Computed values

Cu5FeSc6O13 (space group P-6m2) / r²SCAN+U / gain of the lowest order found, collinear or not, over the try's own: 20.2 meV per magnetic atom / gain of a non-collinear order with the crystal held: 23.4 meV per magnetic atom / angle between the nearest spins that lie on no one line: 120 ° / gain of a non-collinear order over the lowest collinear one: 20.2 meV per magnetic atom / gain of a non-coplanar order over the lowest flat or collinear one: 0.0 meV per magnetic atom / lead of the lowest order, collinear or not, over parallel spins: 279 meV per magnetic atom